{"compound": "a-In-Zn-O (cation ratio In:Zn = 1:2)", "system": "O atom (of those within 4 Å) whose 1s level changes most at interstitial H (charge -1)", "method": "r2SCAN ΔSCF", "remark": "not checked against measurements; a learned potential made the glass; some sites may ionize in a larger cell; some sites aren't minima in HSE06; some sites include a lasting rearrangement of the glass; most sites probably have a lower form", "scatter (1σ) of the core-level O 1s binding-energy shift (over 8 sites) [eV]": 0.29}
{"compound": "low-density a-InGaZnO₄ (ρ = 5.24 g/cm³)", "system": "O atom (of those within 4 Å) whose 1s level changes most at an O vacancy holding one H (charge +1)", "method": "HSE06 ΔSCF on r2SCAN geometries", "remark": "not checked against measurements; a learned potential made the glass; some sites aren't minima in HSE06; some sites include a lasting rearrangement of the glass", "scatter (1σ) of the core-level O 1s binding-energy shift (over 24 sites) [eV]": 0.53}